r²SCAN gives monoclinic GdP5(10-1) surface (P2_1/m, #11) (terminated by P over GdP2) an atom-projected moment m of the Gd atoms closest to the surface of 7.02 μB. HSE06 predicts that trigonal InGeTe3(10-13) surface (P-31m, #162) (terminated by Te over Te, a half-occupied layer of Ge, Te, In, Te and Te, from the bulk band edges) has an E_vac − E_CBM of 4.5 eV. r²SCAN gives a neutral Nb vacancy in Nb2CP MAX phase (niobium chemical potential at its upper limit) an unrelaxed formation energy E_f of 3.88 eV and a total magnetic moment change ΔM of 0.0 μB. r²SCAN predicts that tetragonal Sc3In2Ga(100) surface (P4/mmm, #123) (terminated by a half-occupied layer of In2Ga over 3 Sc) has a surface energy of 1.4 J/m^2. r²SCAN gives the (10-12) surface of BaPt2O6 (P-31m) (ending in O over Pt) an atom-projected moment m of the Pt atoms closest to the surface of 0.68 μB. r²SCAN+rVV10 with HSE06 band edges predicts that Sn on Sb's site in LaSbS2Br2 (P21/c) (site 4e at 0.23 0.66 0.95, in the growth that favours it most) (remark: further charges may be stable) has a defect formation energy E^f for a mid-gap Fermi level of 0.29 eV. HSE06 gives migration of the Mn interstitial in corundum Al2O3 (3+ charge state, unpaired electrons: 2) (remark: If the spin changes on the way, to 4 unpaired electrons, the barrier in r2SCAN could be as low as 2.45 eV; In HSE06 the form with 4 unpaired electrons is 0.11 eV lower, and its own barrier is 2.27 eV) a migration barrier for 3D percolation of 3.58 eV. r²SCAN+rVV10 with HSE06 band edges predicts that a Ba atom occupying a Rb lattice site in tetragonal Rb2K2OI2 (I4/mmm, #139) (remark: further charges may be stable) has a zero-phonon line for hole capture in charge state 0 of 2.03 eV, a relaxation energy for hole capture in charge state 0 of 0.44 eV, an average phonon energy ⟨ħω⟩ for hole trapping at a defect of charge 0 of 32 meV, a S (Huang–Rhys, lower bound) for h⁺ capture at q = 0 of 13.5, a classical barrier height E_b for nonradiative h⁺ capture at q = 0 of 1.45 eV and a free-to-bound emission peak (radiative hole capture, initial q = 0) of 1.59 eV. r²SCAN+rVV10 gives orthorhombic IO2F(100) surface (P2_12_12_1, #19) (terminated by F over I and O) a surface energy of 0.4 J/m^2. r²SCAN predicts that tetragonal Pb3O4(110) surface (P4_2/mbc, #135) (terminated by Pb over O, from the bulk band edges) has an E_vac − E_VBM of 5.0 eV. r²SCAN with HSE06 band edges gives a Sc vacancy in monoclinic YSc3O6 (P2_1/m, #11) (Wyck. 2e, frac. coords [0.45, 0.25, 0.33]) (remark: further charges may be stable) a full width at half maximum of the emission band at room temperature for electron capture at charge -2 of 0.67 eV. HSE06 gives triclinic CaCrP2O7(100) surface (P-1, #2) (terminated by O over O, from the bulk band edges) an E_vac − E_CBM of 2.5 eV. r²SCAN predicts that orthorhombic ScO(001) surface (Pmmn, #59) (terminated by O over Sc) has a work function φ of 4.1 eV. r²SCAN+rVV10 gives the (001) surface of Mg3Hg2Se5 (I-4m2) (ending in half a plane of Hg over Se and Hg and, on the other side, ending in half a plane of Hg over Se and Mg) an averaged surface energy E_surf of 0.27 J/m^2 and an average isotropic surface stress (positive = tensile) of 0.2 N/m. r²SCAN+rVV10 gives Ta3SeI4Br3 (P3m1) a theoretical 1L band gap of 1.05 eV and a theoretical monolayer direct band gap of 1.06 eV. r²SCAN+rVV10 gives orthorhombic Ba2SrPt (Cmcm, #63) a layer exfoliation energy of 45.3 meV Å⁻², a layer exfoliation energy (ΔE_exf) of 258 meV per atom, a monolayer density of states at the Fermi level of 0.74 per eV per atom, a Φ_monolayer of 2.67 eV and a layer thickness between outermost atomic planes of 4.37 Å. r²SCAN with HSE06 band edges predicts that a Mg atom occupying a Ga lattice site in monoclinic SrGa2O4 (P2_1, #4) (site at 0.29 0.33 0.81, multiplicity 2, Wyckoff letter a) has a full width at half maximum of the emission band at room temperature for electron capture at charge 0 of 0.68 eV. RPA+ on r²SCAN's orbitals predicts that K migration by the interstitial mechanism in C (diamond-cubic, charge +1) (remark: The program warned of close_contact) has a migration energy E_m for 3D transport of 2.44 eV. r²SCAN predicts that orthorhombic TiSe(100) surface (Pnma, #62) (terminated by Se over 2 Ti) has an isotropic surface stress f (tensile positive) of -0.5 N/m. r²SCAN predicts that a neutral Zn vacancy in cubic YScZnAl (F-43m, #216) (zinc chemical potential at its upper limit) has an unrelaxed formation energy E_f of 1.47 eV and a total magnetic moment change ΔM of 0.0 μB. r²SCAN gives the (010) surface of Li2CoSnS4 (Pc) (ending in S over LiCoS, from the bulk band edges) an E_vac − E_VBM of 5.9 eV. r²SCAN predicts that the random-alloy phase of PtPdAl3 (P-3m1, #164) has an average volume per atom of 16 A^3/atom. r²SCAN+rVV10 gives cubic ordered GaSb0.25As0.75(110) surface (P-43m, #215) (terminated by Ga2SbAs over Ga2As2, from the bulk band edges) an E_vac − E_VBM of 5.0 eV. CCSD(T) embedded in RPA+ predicts that O migration by the vacancy mechanism in MoS2 (bulk 2H, on S's site, paired with a vacancy of S, charge 0) (remark: At the highest saddle the closed shell isn't the lowest electronic state; If the spin changes on the way, to 2 unpaired electrons, the barrier in r2SCAN could be as low as 2.74 eV; If the spin changes on the way, to 2 unpaired electrons, the barrier in HSE06 could be as low as 2.54 eV; The program warned of gap_may_close; The region's orbitals weren't clearly set apart from the rest in both structures, so the two regions may not be alike; The program warned of embedding_orbital_count_uncertain and gap_may_close; this method missed its lab check) has a diffusion barrier in the (0 0 1) plane of 2.93 eV.